Simulation summary

ScPaCl₆ (C2/m)
functional: r2SCAN+rVV10
nearest-neighbour Sc–Cl distance: 2.53 angstrom
nearest-neighbour Pa–Cl distance: 2.70 angstrom

ThSb (Fm-3m)
functional: r2SCAN+rVV10
ε″ (interband, 3 eV): 13
ε″ (interband, 5 eV): 6.6

Ca₄Ag₂ZnGa (R-3m)
functional: r²SCAN
Ca 3d partial density of states at the Fermi level per eV per Ca atom: 0.46
Ag 4d partial density of states at the Fermi level per eV per Ag atom: 0.036
Zn 3d partial density of states at the Fermi level per eV per Zn atom: 0.003
Ga 4s partial density of states at the Fermi level per eV per Ga atom: 0.026
Ga 4p partial density of states at the Fermi level per eV per Ga atom: 0.47

Pt₃Cu₂In (Cmmm)
functional: r²SCAN
mean atoms-in-molecules (AIM) charge on Pt: -0.57 e
mean atoms-in-molecules (AIM) charge on Cu: 0.37 e
mean atoms-in-molecules (AIM) charge on In: 0.96 e